| Crystal | System | Functional | Remark | Result |
|---|---|---|---|---|
| the reaction Al(CH3)2Cl* → Al(CH3)2* + Cl* on Al/Sc-terminated Al3Sc(111) precovered with 4.3 N(CH3)2 per nm² | 1.16 nm² cell | harmonic transition-state theory on RPBE//rev-vdW-DF2 | the barrier may be far too high, as the path may not begin at the reactant's lowest pose; the surface itself rearranges; the layer rearranges into a higher form than its reference, and a lower one may exist; a lower path, on which other bonds change too, may exist; any barrier to entering the layer is left out; may be too fast, as any rise to the separated fragments isn't counted | log10 of the reactive sticking probability at 300 °C, assuming no blocking by the layer -25.0 |
| the reaction Mo((CH3)3CN)2(N(CH3)2)2* → Mo((CH3)3CN)2(CH3NCH2)(N(CH3)2)* + H* on Mo(110) precovered with 5.7 CH3 per nm² | 1.75 nm² cell | harmonic transition-state theory on RPBE//rev-vdW-DF2 | getting through the layer probably has a higher barrier; may be too fast, as any rise to the separated fragments isn't counted | log10 of the reactive sticking probability at 300 °C, assuming no blocking by the layer -60.3 |
| dissociation of adsorbed SiHCl3 into adsorbed SiCl3 and H on CO-precovered Co/Si-terminated CoSi(100) (3.4 CO/nm²) | simulation cell of 1.17 nm² in the surface plane | harmonic transition-state theory on optB88-vdW//rev-vdW-DF2 | the same calculation in rev-vdW-DF2 missed its lab check on clean surfaces' barriers; an earlier saddle may be higher; may be too fast, as any rise to the separated fragments isn't counted | log10 of the reactive sticking probability at 300 °C, assuming no blocking by the layer 0.0 |
| reaction Ir(MeCp)(cod)* → Ir(cyclo[C(CH2)CHCHCHCH])(cod)* + H* on Ir(111) precovered with 5.0 O per nm² | 1.61 nm² cell, cod: 1,5-cyclooctadiene | harmonic transition-state theory on r2SCAN+rVV10//rev-vdW-DF2 | the same calculation in rev-vdW-DF2 missed its lab check on clean surfaces' barriers; any barrier to entering the layer is left out; may be too fast, as any rise to the separated fragments isn't counted | log10 of the reactive sticking probability at 300 °C, assuming no blocking by the layer 0.0 |
| decomposition of surface-bound CH3OH to surface-bound CH2OH and H on Ru(0001) with 2.9 coadsorbed CH2CHCH2 per nm² | simulation cell of 1.02 nm² in the surface plane | harmonic transition-state theory on r2SCAN+rVV10//rev-vdW-DF2 | the same calculation in rev-vdW-DF2 missed its lab check on clean surfaces' barriers; any barrier to entering the layer is left out | log10 of the reactive sticking probability at 300 °C, assuming no blocking by the layer -4.0 |
| (CH3)2NNH2* decomposition to CH3N(CH2)NH2* and H* on the (111) face of rhodium carrying 1.9 acetylacetonate groups per square nanometer | 1.57 nm² cell, acac: acetylacetonate | harmonic transition-state theory on RPBE//rev-vdW-DF2 | the barrier may be too high, as the path starts above the reactants' lowest state; any barrier to entering the layer is left out; may be too fast, as any rise to the separated fragments isn't counted | log10 of the reactive sticking probability at 300 °C, assuming no blocking by the layer -12.1 |
| decomposition of HCl* to Cl* and H* on the (011) surface of PtSi indexed with b < a < c, Si-terminated and precovered with 7.6 Pt per nm² | simulation cell of 1.58 nm² in the surface plane | harmonic transition-state theory on RPBE//rev-vdW-DF2 | the layer has a lower arrangement that the search missed; the saddle has no imaginary mode on a rigid slab | log10 of the reactive uptake coefficient per gas-surface collision at T = 300 °C -4.0 |
| reaction TiCpCl3* → Ti(cyclo[CCHCHCHCH])Cl3* + H* on Si-terminated C54-TiSi2(111) precovered with 5.1 I per nm² | simulation cell of 1.36 nm² in the surface plane | harmonic transition-state theory on RPBE//rev-vdW-DF2 | the barrier may be too high, as the path starts above the reactants' lowest state; the surface itself rearranges; the layer rearranges into a higher form than its reference, and a lower one may exist; may be too fast, as any rise to the separated fragments isn't counted | log10 of the reactive sticking probability at 300 °C, assuming no blocking by the layer -31.9 |